DFT results

| Crystal | System | Functional | Remark | O 1s binding energy shift in the initial-state approximation, relative to the O mean in the pristine film [eV] | O 1s binding energy shift in the initial-state approximation, relative to the same atom without the defect [eV] |
|---|---|---|---|---|---|
| InGaZnO4 quenched into the amorphous state at 270 K ps⁻¹ | O atom (bonded to 3 In; 2.87 Å from the defect) at an O vacancy (charge 0; the missing O was bonded to 1 In and 2 Zn; nearest metals Zn at 1.7 Å, Zn at 1.7 Å, In at 2.5 Å, Ga at 3.6 Å and Zn at 3.6 Å) | r²SCAN | not checked against measurements; a learned potential made the glass; with the core hole its sign may differ | -0.24 | -0.01 |